{"compound": "AlO4V", "space_group": "I-4m2", "system": "(100) face, 5.5 Å film", "method": "PBEsol", "electron affinity [eV]": 6.60}
{"compound": "tetragonal rutile O2Sn", "system": "(001) face, 9.6 Å film", "method": "HSE06@PBE", "electron affinity [eV]": 5.73, "experiment": "O2Sn (P42/mnm): electron affinity 4.8 eV"}